Computed values

| crystal | symmetry | case | functional | nearest-neighbour distance d_NN of Bi (neighbour: Ge), charge +1 [angstrom] | Bi dopant offset from the lattice site at q = +1 [angstrom] | nearest-neighbour distance d_NN of Bi (neighbour: Ge), charge 0 [angstrom] | Bi dopant offset from the lattice site at q = 0 [angstrom] | nearest-neighbour distance d_NN of Bi (neighbour: Ge), charge -1 [angstrom] | Bi dopant offset from the lattice site at q = -1 [angstrom] |
|---|---|---|---|---|---|---|---|---|---|
| Ge4S3Se | P-1, no. 2 | point defect Bi_Se, atomically ordered alloy | HSE06 | 2.77 | 0.30 | 2.75 | 0.02 | 2.73 | 0.21 |